Compound & Space group & System & Theory & Remark & Log10 of the vacancies per host atom needed to trap half of the Br (100 °C) & Log10 of the vacancies per host atom needed to trap half of the Br (400 °C) & Log10 of the vacancies per host atom needed to trap half of the Br (800 °C) \\
\hline
NiAl & Pm-3m & Br trapped at a vacancy of Al & r2SCAN & not checked against measurements; the small cell strains the interstitial, raising its energy; the lone vacancy reconstructs, with one Ni atom moved from its own site to a site of Al & -74.6 & -41.1 & -25.6 \\
CuAl₂ & I4/mcm & V_Cu–Br complex & PBEsol on rescaled r2SCAN geometries & not checked against measurements; the small cell strains the interstitial, raising its energy & -17.0 & -10.2 & -7.0 \\